When the (10-12) surface plane of W18CS35 (P3m1, no. 156) is calculated with r2SCAN+rVV10, the surface energy σ is 1.1 J m⁻².